DFT results

Formula  Space group  System  Theory  Remark  Result
wurtzite AlN  P63mc  O on N's site next to Si on Al's site, charge 0, atom: Si with 3 N at 1.83 to 1.86 Å, part of the defect  r²SCAN ΔSCF  such values missed their lab check; the frozen core may make Si's shifts 10 to 20% too large  Si 2p XPS chemical shift vs. Si on the Al site (q = +1) -2.38 eV; initial-state contribution to the Si 2p core-level shift relative to substitutional Si on the Al site in charge state +1 -1.95 eV; core-hole screening contribution to the Si 2p binding-energy shift with respect to substitutional Si_Al with charge +1 -0.43 eV
solid-phase Nb2I10  -  molecular crystal, sp. gr. P-1, Z(primitive) = 1  rev-vdW-DF2  this method missed its lab check on differences between like compounds; melting and decomposition are ignored; the crystal's vibrations may need more k-points; this functional's sublimation energies depend on the pseudopotentials  log10 vapour pressure (Pa) at 25 °C -9.2; log10 vapour pressure (Pa) at 225 °C 0.6; log10 vapour pressure (Pa) at 275 °C 1.9; log10 vapour pressure (Pa) at 325 °C 3.0; T_subl at p_sat = 1 Torr 558 K
an isolated pair of neutral Nb and Sb atoms  -  lowest electronic state found, relative to the separate atoms  scalar-relativistic PBE0  not checked against measurements  two-body interaction energy at 1.4 Å separation 49.92 eV; two-body interaction energy at 1.5 Å separation 32.87 eV; two-body interaction energy at 1.6 Å separation 21.18 eV; two-body interaction energy at 1.8 Å separation 7.937 eV; two-body interaction energy at 2 Å separation 1.412 eV; two-body interaction energy at 2.2 Å separation -1.399 eV
a-SiO2/a-InGaZnO4 stack (model 2)  -  added F atom (bonded to 1 Zn at 2.05 Å and 1 In at 2.19 Å with an angle of 107°; 1.1 Å into the amorphous InGaZnO4 from the interface) at an O vacancy with added 2 F (charge 0; 2.0 Å into the amorphous InGaZnO4 from the interface) in a stack  PBEsol ΔSCF on HSE06 geometries  atoms' shifts narrowly missed their lab check; one small model of the interface  F 1s core-level binding energy referenced to the a-InGaZnO4 VBM (calibrated against one experimental line) 683.15 eV
gas-phase reaction Ru(C2H5)Cp(CO)2 + Si(NH2)4 → Ru(NHSi(NH2)3)(C2H5)(CO)2 + CpH  -  second reactant: a molecular model of an amino group; surface modeled: silicon nitride  PW6B95-D3(BJ)//ωB97X-D3(BJ)  not checked against measurements; the saddle lies below the separated products; another of the model's groups binds in the highest saddle, which may lie too low  enthalpy of activation at 298 K (singlet pathway, from separated reactants) 95.9 kJ/mol
gaseous Ru(C2H4)(CO)4⁺  -  doublet, cation of: tetracarbonyl(ethylene)ruthenium  ωB97X-D3(BJ)  -  min. Hirshfeld spin on one CO ligand 0.06; highest Hirshfeld spin population among the CO ligands 0.09
gas-phase reaction Cu(acac)(OH2) → Cu(acac) + H2O  -  acac: acetylacetonato  PBE0-D3(BJ)  this method missed its lab check  BDE at 298 K 65.5 kJ/mol; reaction entropy at a temperature of 298 K and a pressure of 1 bar 125 J/(mol K)
gas-phase bond fission of HfCl2(NH2) yielding HfCl(NH2) + Cl  -  -  r²SCAN-D4//ωB97X-D3(BJ)  not checked against measurements; the spin-orbit correction may lower a closed shell slightly too much  bond dissociation energy at 0 K 5.50 eV
AlMe2Cl adsorbed on α-quartz SiO2(0001) with 9.7 F per nm²  -  molecularly adsorbed at 0.70 per nm²  r²SCAN+rVV10  not checked against measurements; at best metastable, as a reacted form is lower in r2SCAN+rVV10  adsorption energy relative to half a free dimethylaluminium chloride molecule, [AlMe2Cl]2 0.16 eV
amorphous InGaZnO4 generated with a cooling rate of 3 K/ps  -  Ga atom (with a share of the trapped electrons; neighbours O at 1.86, 1.91 and 1.93 Å; nearest metal In at 2.80 Å; 1.83 Å from the defect) at an O vacancy holding one H (charge -1; as H on metal; the missing O was bonded to 1 In, 1 Ga and 1 Zn; nearest metals In at 1.7 Å, Ga at 1.8 Å, Zn at 2.1 Å, Zn at 2.8 Å and Ga at 3.1 Å)  LAK on r²SCAN geometries  such values missed their lab check; a learned potential made the glass; metals trap two of the electrons, and in HSE06 such forms are almost never as stable as charge +1  ⁷¹Ga QCC (C_Q) 9.8 MHz; ηQ 0.89
zinc-blende InP  F-43m  interstitial P, in its lowest form at each charge  DFT-r2SCAN  -  relaxation volume at charge -1, Fermi level at the top of the valence band 23.8 Å^3; V_rel (q = -1, EF = CBM) 10.1 Å^3; lower bound over defect orientations of the formation energy change per unit tensile biaxial strain in the (001) plane, charge -1, Fermi level at VBM -159 meV/%; maximum dE_f/dε over defect orientations for biaxial tensile strain in the (001) plane, q = -1, EF at the VBM -24 meV/%; strain sensitivity of the defect formation energy under [110] uniaxial tensile stress, signed minimum over orientations (q = -1, Fermi level at VBM) -79 meV/%; maximum strain derivative of the defect formation energy over orientations, uniaxial tension along [110], charge state -1, Fermi level at the VBM -12 meV/%
Mo-site vacancy in a freestanding trigonal-prismatic (2H) MoSe2 monolayer  -  -  DFT-HSE06  may be a broken-symmetry spin state; such sites, shapes and spins missed their lab check  total spin magnetization for charge state -2 0.0 μB